{"formula": "ScPdAg", "sg": "I4mm", "case": "Co substituting for Pd, 1 in 9", "xc": "r2SCAN", "lattice constant a [Å]": 3.436, "lattice constant c [Å]": 8.927, "mean distance from the doped site to its 14 nearest neighbours [Å]": 3.006, "change in volume per atom [%]": -0.529}
{"formula": "Ga3Zn4CuNd2", "sg": "P-4m2, #115", "xc": "PBEsol", "lattice constant a [Å]": 4.175, "lattice constant c [Å]": 10.35, "density [g/cm³]": 7.571, "mean distance to the nearest neighbour [Å]": 2.608, "mean distance from Nd to its 16 nearest neighbours [Å]": 3.259}
{"formula": "ZnCu5O8", "sg": "I-4m2, #119", "case": "Ni_Cu defect (4-fold site), on 1 of 10 sublattice sites", "xc": "PBEsol", "remark": "doubtful", "lattice constant a [Å]": 5.818, "lattice constant c [Å]": 8.223, "mean distance from the doped site to its 4 nearest neighbours [Å]": 1.842, "change in volume per atom [%]": -0.360}
{"formula": "Pt6CrHf", "sg": "P4/mmm, #123", "case": "Zr_Hf defect, on 1 of 4 sublattice sites", "xc": "PBEsol", "lattice constant a [Å]": 3.933, "lattice constant c [Å]": 7.858, "mean distance from the doped site to its 12 nearest neighbours [Å]": 2.802, "change in volume per atom [%]": 0.108}